Y2S3 [Fddd] by rVV10 => calculated band gap 1.67 eV [lab value: Y2S3 (monoclinic, P21/m): band gap 2.58 eV]